PBEsol on r2SCAN geometries gives Mo_i in amorphous ZrSiO4 (mean over cells' lowest sites) (remark: not checked against measurements; a learned potential made the glass) a transition level (5+/4+) above E_v of 1.45 eV.